Calculated properties

r2SCAN meta-GGA run on oxygen vacancy (V_O) in amorphous indium gallium zinc oxide with In:Ga:Zn = 1:1:4, O-Ga2Zn2 sites, averaged (remark: a learned potential made the glass; not checked against measurements) finished: energy relative to the mean O site, charge state +2 = 0.31 eV
DD-PBE0 on HSE06 geometries run on diamond cubic Si (Fd-3m), Al on Si's site next to interstitial Ni, charge 0, spin 1/2, about Cs symmetry, nucleus: Si with 4 Si at 2.36 Å, 5.88 Å from the atom with the most spin, mean of 2 alike finished: Voronoi atomic spin population ρ = 0.019 electrons
ωB97M-V//ωB97X-D3(BJ) run on gas-phase dissociation SiMe(OH)2⁺ → Si(OH)2⁺ + CH3 (remark: not checked against measurements) finished: dissociation energy at 0 K = 4.52 eV
LAK with a full core hole on r²SCAN geometries run on amorphous In-Ga-Zn oxide (In:Ga:Zn = 1:1:2), O atom (neighbours Zn at 1.92 Å (which has 4 O), In at 2.13 Å (5 O), Ga at 2.16 Å (4 O), In at 2.21 Å (6 O); 2.45 Å from the defect) at an O vacancy (charge 0; the missing O was bonded to 2 Ga and 1 Zn; nearest metals Ga at 1.6 Å, Ga at 1.6 Å, Zn at 2.4 Å, Zn at 3.2 Å and Zn at 3.6 Å), 1 eV broadening, energy scale calibrated to ZnO's measured peak (remark: such values missed their lab check; a learned potential made the glass) finished: oxygen K-edge XAS onset (0.25 Mb cross-section threshold) = 531.85 eV, spectral centroid E_c of the oxygen K-edge absorption in the range 528 to 548 eV = 538.28 eV, location of the 1st of 2 maxima in the O K-edge absorption cross-section = 533.3 eV, O K-edge NEXAFS peak energy (2nd peak out of 2) = 538.7 eV
HSE06 hybrid DFT run on beta-Ga2O3 (C2/m), Zn on Ga's site, charge 0, spin 1/2, on the Ga site with 4 O at a mean 1.84 Å, about Cs symmetry, nucleus: Zn with 4 O at 1.89 to 2.02 Å, part of the defect, 2.02 Å from the atom with the most spin (remark: the isotropic part lacks core polarization) finished: ⁶⁷Zn isotropic hyperfine interaction A_iso = -18.4 MHz, Zn-67 anisotropic HFCC A_dip (A∥ = A_iso + 2A_dip) = 3.00 MHz
B3LYP-D4/C-PCM with no outer waters run on uncharged aqueous species [In(SO₄)(OH)(H₂O)₄], octahedral, singlet, ligand bound by 1 sulfuryl O; ligand, in any protonation state: sulfate finished: bond length from In to the ligand's sulfuryl O = 2.157 Å, In–OH bond length = 2.048 Å, distance from In to the nearest coordinated water oxygen = 2.254 Å, maximum In–O(water) bond length = 2.270 Å
HSE06 hybrid DFT run on monoclinic ordered Hf₀.₅Zr₀.₅O₂ (Pc), Al at the Zr position (Al_Zr), polar orthorhombic phase, Hf and Zr in alternate (001) planes, charge +1, spin 1, about C1 symmetry, nucleus: Al with 6 O at 1.90 to 2.03 Å, part of the defect, 1.95 Å from the atom with the most spin (remark: a lower, rearranged state exists; the isotropic part lacks core polarization) finished: smallest-magnitude principal component of A(²⁷Al) = -20.0 MHz, aluminum-27 A-tensor principal value ranked second by magnitude = -20.2 MHz, principal ²⁷Al hyperfine coupling of largest magnitude = -21.4 MHz
r²SCAN+rVV10 run on B3-type AlN with Gd at 25% cation-site occupancy, zero stress, one Al₃₆Gd₁₂N₄₈ special quasirandom structure (SQS) (remark: not checked against measurements) finished: relative energy with respect to the wurtzite phase = 109.0 meV per formula unit
scalar-relativistic r²SCAN run on isolated neutral Ne–Cd atom pair, lowest electronic state found, unrestricted calculation finished: 2M_S at R = 0.2 Å = 2, 2M_S at R = 0.25 Å = 2, 2M_S at R = 0.3 Å = 2, 2M_S at R = 0.35 Å = 2, 2M_S at R = 0.4 Å = 2, 2M_S at R = 0.45 Å = 2
r²SCAN+rVV10 run on orthorhombic DyAlO₃ (Pnma) (remark: this method missed its lab check; 4f levels left out) finished: calculated E_gap = 6.39 eV
scalar-relativistic r²SCAN run on isolated neutral Ca–Co atom pair, pair energy minus the sum of the isolated-atom energies, lowest state found (remark: not checked against measurements) finished: interaction energy ΔE_int at 0.2 Å = 10129.4 eV, interaction energy ΔE_int at 0.25 Å = 6267.5 eV, interaction energy ΔE_int at 0.3 Å = 4023.1 eV, interaction energy ΔE_int at 0.35 Å = 2694.7 eV, interaction energy ΔE_int at 0.4 Å = 1885.9 eV, interaction energy ΔE_int at 0.45 Å = 1372.8 eV
harmonic free energies on optB88-vdW//rev-vdW-DF2 run on adlayer of atomic N on Al-terminated D023-ZrAl3(110), surface cell area 1.47 nm² (remark: not checked against measurements; rough, and ignores reactions; a lower bound, as no denser layer was counted) finished: θ_eq(200 °C, 10 Pa N₂) = 10.2 per nm², θ_eq(300 °C, 10 Pa N₂) = 10.2 per nm², θ_eq(400 °C, 10 Pa N₂) = 10.2 per nm²